Simulation summary

LiMg$_2$Ni [Fm$\bar{3}$m, No. 225], (210) face, no spin / r2SCAN meta-GGA / work function 3.22 eV
AcTh$_2$P$_3$ [Immm, No. 71] / r2SCAN meta-GGA / shear modulus 55 GPa / Young's modulus 139 GPa
Nb$_4$PtZn$_2$ [Cmmm, No. 65], (201) face / r2SCAN meta-GGA / surface energy 2.18 J/m2
Na$_2$Zn$_2$Al$_7$P$_9$ [P3m1, No. 156] / r²SCAN+rVV10, with faces that a learned potential relaxed and DFT didn't / formation energy of a 5 nm particle, from slabs that a learned potential relaxed and DFT didn't -0.493 eV per atom
Sc7ThN8 [Fm-3m] / r2SCAN meta-GGA / calculated band gap 0.00 eV
CuP$_{15}$ [P2$_1$/c, No. 14], (001) face / r2SCAN meta-GGA / surface energy 0.12 J/m2
CuGeP$_{14}$ [P$\bar{1}$, No. 2] / r2SCAN meta-GGA / shear modulus 14 GPa / Young's modulus 35 GPa
HgIn14Ge6S28 [P1], (102) surface / r2SCAN meta-GGA / surface energy 0.30 J/m2